{"formula": "gaseous BaF2", "case": "name: barium difluoride", "xc": "CCSD(T)//ωB97X-D3(BJ)", "remark": "not checked against measurements", "VIE [eV]": 11.29, "adiabatic ionization energy [eV]": 10.37, "vertical electron affinity [eV]": 0.50, "adiabatic electron affinity Eea [eV]": 0.57, "vertical photodetachment energy of the anion [eV]": 0.62}
{"formula": "gaseous CF3CF=CHF", "case": "name: (Z)-1,2,3,3,3-pentafluoropropene", "xc": "PBE0-D3(BJ)//ωB97X-D3(BJ)", "VIE [eV]": 10.91, "adiabatic ionization energy [eV]": 10.35}